DFT results

* freestanding (011)-oriented ZrO2 thin film 3 cation layers thick, cut from the ferroelectric orthorhombic Pca2_1 phase, polar axis c, bare, faces named by its polarization as cut: r²SCAN+rVV10 (remark: not checked against measurements; the film left that phase as it relaxed, and what it became depends on the search) surface excess energy per unit area relative to the parent crystal, averaged over both sides 1.657 J m⁻², excess energy over the monoclinic bulk crystal (space group P21/c) 1338.9 meV per cation, electron potential energy in vacuum outside the positive polar surface minus that outside the negative one -1.33 eV
* a free-standing (111) film of 5 cation layers cut from polar orthorhombic (Pca21) HfO2, polar axis c, with 1 H2O taken up on each face per 45 Å² cell: PBEsol on r²SCAN+rVV10 geometries (remark: not checked against measurements; includes the effect of the field from its faces' net charge) surface excess energy per unit area relative to the parent crystal and gaseous H2O at 0 K, averaged over both sides 0.844 J m⁻², ΔE vs. bulk m-phase (P21/c) and free H2O at 0 K 296.7 meV per cation